Simulation summary

compound & case & functional & remark & energy of the initial state relative to the neutral dangling bond alone, H2 in the gas and a hole at the valence edge of 4H-SiC [eV] \\
\hline
C dangling bond back-bonded to three Si atoms near the interface of SiO$_{2}$ on the polar (0001) and (000-1) faces of 4H-SiC & 0.8 Å into the 4H-SiC from interface 2, the C face, (000-1), of 4H-SiC against SiO2, total charge +1, reaction: C-H + H in a bond of the channel → bare C + H2 & r2SCAN & one path at one site in one model; an end point may not be fully relaxed; the path dips below its start; the same calculation in HSE06 missed its lab check & -1.01 \\
a Si dangling bond (backed by three C) near the interface of Al2O3 on 4H-SiC(0001) & 0.9 Å into the 4H-SiC from interface 1, the Si face, (0001), of 4H-SiC against Al2O3, total charge +1, reaction: Si-H + H on an anion → bare Si + H2 & r2SCAN & one path at one site in one model; the H2 is bound to the site; the same calculation in HSE06 missed its lab check & -2.18 \\